DFT results

crystal, symmetry, case, theory, result
Co3Al3Si4, Im-3m, -, DFT-r2SCAN, lattice constant a 8.037 Å
delafossite copper aluminum dioxide, "R-3m, No. 166", "substitutional S impurity at the O site (S_O), 1 out of 14", DFT-r2SCAN, lattice constant a 2.891 Å; lattice constant c 17.28 Å; mean distance from the doped site to its 4 nearest neighbours 2.174 Å; change in volume per atom 5.308 %
wolframite-type scandium orthotantalate, -, "substitutional H impurity at the O site (H_O) (next to 2 Sc and 1 Ta), 1 out of 16", DFT-HSE06, lattice constant a 4.789 Å; lattice constant b 5.666 Å; lattice constant c 5.139 Å; mean distance from the doped site to its 3 nearest neighbours 2.122 Å; change in volume per atom -0.036 %
hexagonal Au4CuSn3, "P-6m2, No. 187", -, DFT-r2SCAN, lattice constant a 4.161 Å; lattice constant c 11.47 Å
monoclinic ZrTi2Ni9, "C2/m, No. 12", "substitutional Mo impurity at the Ti site (Mo_Ti), 1 out of 6", DFT-r2SCAN, lattice constant a 8.860 Å; lattice constant b 5.114 Å; lattice constant c 6.960 Å; mean distance from the doped site to its 12 nearest neighbours 2.554 Å; change in volume per atom 0.211 %
hexagonal Pd6Ge2S, "P-62m, No. 189", -, DFT-PBEsol, lattice constant a 6.911 Å; lattice constant c 3.151 Å
La2RhCo3As4, P-4m2, "Sc substituting for La, 25% Sc", DFT-PBEsol, lattice constant a 4.136 Å; lattice constant c 9.420 Å; mean distance from the doped site to its 17 nearest neighbours 3.118 Å; change in volume per atom -2.541 %
ZnGa2SSe3, P1, "Au substituting for Zn, 1 in 5", DFT-r2SCAN, lattice constant a 5.544 Å; lattice constant b 5.576 Å; lattice constant c 6.605 Å; mean distance from the doped site to its 4 nearest neighbours 2.543 Å; change in volume per atom 0.890 %
tetragonal B3As2Sb, "I-4m2, No. 119", "substitutional P impurity at the As site (P_As), 1 out of 10", DFT-r2SCAN, lattice constant a 3.481 Å; lattice constant c 14.83 Å; mean distance from the doped site to its 4 nearest neighbours 2.009 Å; change in volume per atom -1.067 %
In2Al3PAs4, P1, -, DFT-PBEsol, lattice constant a 4.089 Å; lattice constant b 5.784 Å; lattice constant c 10.83 Å
alpha-dicobalt silicide, -, "substitutional Au impurity at the Co site (Au_Co) (site 2 of 2), 1 out of 16", DFT-r2SCAN, lattice constant a 4.914 Å; lattice constant b 3.732 Å; lattice constant c 7.071 Å; mean distance from the doped site to its 13 nearest neighbours 2.612 Å; change in volume per atom 3.539 %
tetragonal Np2Se5, "P42/nmc, No. 137", "substitutional Sb impurity at the Se site (Sb_Se) (4-fold site), x_Sb = 10%", DFT-PBEsol, lattice constant a 5.480 Å; mean distance from the doped site to its 4 nearest neighbours 2.947 Å; change in volume per atom 2.194 %
tetragonal MgNiAu6, "P4/mmm, No. 123", -, DFT-r2SCAN, lattice constant a 5.773 Å; lattice constant c 3.963 Å
monoclinic LaY5Bi6, "C2/m, No. 12", "substitutional Ge impurity at the Bi site (Ge_Bi) (site 2 of 2), 1 out of 18", DFT-r2SCAN, lattice constant a 7.794 Å; lattice constant b 13.50 Å; lattice constant c 7.787 Å; mean distance from the doped site to its 6 nearest neighbours 3.020 Å; change in volume per atom -0.953 %
monoclinic MgAl4O7, "C2/c, No. 15", -, DFT-HSE06, lattice constant a 12.35 Å; lattice constant b 8.659 Å; lattice constant c 5.265 Å
B1 magnesium monoxide, -, "substitutional Ca impurity at the Mg site (Ca_Mg), 1 out of 27", DFT-HSE06, lattice constant a 4.227 Å; mean distance from the doped site to its 6 nearest neighbours 2.219 Å; change in volume per atom 1.965 %
SrSc2TiO6, Pmn21, "K substituting for Sr, 1 in 4", DFT-HSE06, lattice constant a 7.861 Å; lattice constant b 5.660 Å; lattice constant c 5.368 Å; mean distance from the doped site to its 8 nearest neighbours 2.734 Å; change in volume per atom 0.629 %
orthorhombic Pd6AgAl2, "Fmmm, No. 69", -, DFT-r2SCAN, lattice constant a 4.182 Å; lattice constant b 10.21 Å; lattice constant c 12.49 Å; density 9.975 g/cm³; mean distance to the nearest neighbour 2.603 Å; mean distance from Al to its 12 nearest neighbours 2.730 Å
alpha-Cu3V2O8, No. 2, "boron incorporated on the copper sublattice (5-fold site), 1 in 6", DFT-r2SCAN, lattice constant a 5.104 Å; lattice constant b 5.373 Å; lattice constant c 6.606 Å; mean distance from the doped site to its 5 nearest neighbours 1.957 Å; change in volume per atom 0.490 %
cubic MgYCu2, "Fm-3m, No. 225", "substitutional Pd impurity at the Cu site (Pd_Cu), x_Pd = 12.5%", DFT-r2SCAN, lattice constant a 6.634 Å; mean distance from the doped site to its 8 nearest neighbours 2.883 Å; change in volume per atom 0.762 %
Sr2MgIr3Sb4, C222, -, DFT-r2SCAN, lattice constant a 6.510 Å; lattice constant b 6.512 Å; lattice constant c 10.91 Å
rhombohedral ScFe2SnO6, "R3, No. 146", -, DFT-r2SCAN, lattice constant a 5.246 Å; lattice constant c 14.04 Å
trigonal NbCoP, "P31m, No. 157", -, DFT-r2SCAN, lattice constant a 6.032 Å; lattice constant c 3.631 Å
LaYRu2Zn, Imm2, -, DFT-r2SCAN, lattice constant a 4.332 Å; lattice constant b 5.698 Å; lattice constant c 8.369 Å
tetragonal Cu2Sn, "P4/nmm, No. 129", "substitutional Cd impurity at the Sn site (Cd_Sn), 1 out of 8", DFT-r2SCAN, lattice constant a 3.869 Å; lattice constant c 6.257 Å; mean distance from the doped site to its 9 nearest neighbours 2.761 Å; change in volume per atom -0.521 %
tetragonal La2Pt3HfGe4, "P-4m2, No. 115", -, DFT-r2SCAN, lattice constant a 4.321 Å; lattice constant c 10.85 Å
cubic TiRuFeAl, "F-43m, No. 216", -, DFT-PBEsol, lattice constant a 5.911 Å; density 7.454 g/cm³; mean distance to the nearest neighbour 2.560 Å; shortest distance between two atoms 2.560 Å
chalcopyrite AISe, "I-42d, No. 122", "substitutional Ni impurity at the Ag site (Ni_Ag), 1 out of 8", DFT-r2SCAN, lattice constant a 6.121 Å; lattice constant c 11.77 Å; mean distance from the doped site to its 4 nearest neighbours 2.419 Å; change in volume per atom -1.794 %
orthorhombic Sr5Ca, "Pmmn, No. 59", "substitutional Zr impurity at the Ca site (Zr_Ca), 1 out of 4", DFT-r2SCAN, lattice constant a 5.924 Å; lattice constant b 12.57 Å; lattice constant c 8.475 Å; mean distance from the doped site to its 12 nearest neighbours 4.062 Å; change in volume per atom -4.006 %
cubic MgIn7, "Fm-3m, No. 225", "substitutional Al impurity at the Mg site (Al_Mg), 1 out of 4", DFT-r2SCAN, lattice constant a 9.314 Å; mean distance from the doped site to its 12 nearest neighbours 3.276 Å; change in volume per atom -0.164 %
orthorhombic MnFe3Co2, "Cmmm, No. 65", -, DFT-r2SCAN, lattice constant a 4.090 Å; lattice constant b 12.09 Å; lattice constant c 2.835 Å; density 8.062 g/cm³; mean distance to the nearest neighbour 2.447 Å; shortest distance between two atoms 2.429 Å
La4Si3, I-43d, "Ca substituting for La, 6.25% Ca", DFT-r2SCAN, lattice constant a 9.330 Å; mean distance from the doped site to its 9 nearest neighbours 3.385 Å; change in volume per atom -0.549 %